1. Ni2AsSe2 in P63/mmc: r2SCAN+D3(BJ) E_form -0.35 eV atom⁻¹
2. Sc2PAs in P63/mmc: MACE-MPA-0 (machine-learned potential) E_form -1.40 eV atom⁻¹
3. ThK4O4 in C2/m: SevenNet-0 (machine-learned potential) E_form -2.12 eV atom⁻¹
4. Ag2IrF6 in P-31m: PBEsol E_form -1.22 eV atom⁻¹